DFT results

c-BN, B-site vacancy paired with O substituting for N (V_B–O_N), charge 0, spin 1, about C3v symmetry, nucleus: B with 4 N at 1.52 to 1.58 Å, 1.52 Å from the atom with the most spin, mean of 6 alike; hybrid DFT (HSE06) (remark: in a test radical the isotropic part was over 25% off the all-electron value); smallest-magnitude principal value of the ¹¹B hyperfine tensor: -4.39 MHz; ¹¹B principal hyperfine component A_2 (intermediate in magnitude): -8.30 MHz; largest-magnitude principal value of the ¹¹B hyperfine tensor: -9.05 MHz; core-polarization contribution to the ¹¹B isotropic hyperfine coupling constant: 0.65 MHz